Computed values

* a-Co0.44Fe0.43B0.13: r2SCAN meta-GGA (remark: a learned potential made the glass; this method failed its lab check) κL(300 K) 0.96 W/mK
* amorphous Zr70Si16Ta14: r2SCAN meta-GGA (remark: a learned potential made the glass) mass density (ρ) 7.409 g/cm³, CN_avg 12.177, bond length (mean) 3.112 Å, formation energy per atom -0.182 eV/atom
* amorphous Ta2O5, Cd on Ta's site, mean over sites: HSE06 hybrid DFT (remark: this method failed its lab check; a learned potential made the glass) ε(−1/−2) − Ev 2.60 eV, Ec − ε(−1/−2) 2.29 eV, ε(−2/−3) − Ev 1.54 eV, Ec − ε(−2/−3) 3.34 eV, ε(−1/−3) − Ev 2.07 eV, Ec − ε(−1/−3) 2.82 eV
* amorphous Ge40S21Te21Se18: r2SCAN+rVV10 (remark: a learned potential made the glass) mass density (ρ) 4.492 g/cm³, Young's modulus E 25.302 GPa, CN_avg 2.800, bond length (mean) 2.456 Å, formation energy per atom -0.117 eV/atom